Simulation summary

Formula; Space group; System; Functional; Result
trigonal In2Te(02-21); P-3m1; -; r2SCAN+rVV10; work function φ 3.83 eV
tetragonal Mn3As; I-4; -; r²SCAN; "largest atomic magnetic moment 3.68 μ_B; spontaneous magnetization 0.00 T; unsigned degree of spin polarisation at EF 0.00 %; FM stabilisation energy against the most favourable competing order -85 meV per magnetic atom"
trigonal Mg3B4O; P-3m1; spin-orbit: if heavy; anisotropic Eliashberg theory in r2SCAN; Tc (anisotropic Eliashberg, r2SCAN, any SOC correction included) 33.9 K
monoclinic Ga4SnO8; C2/m; -; Boltzmann equation in the hybrid HSE06; "κC/(κP + κC) at 300 K (phonon BTE, HSE06) 2.73 %; highest-to-lowest directional ratio of lattice thermal conductivity κl at 300 K obtained by solving the BTE with HSE06 2.36; lattice thermal conductivity along the least conductive direction at 300 K (BTE, HSE06) 8.26 W/mK; HSE06 mean relative line width of the phonon modes at 300 K from the Peierls-Boltzmann equation 1.42 %; directionally averaged HSE06 κL at 300 K 13.17 W/mK"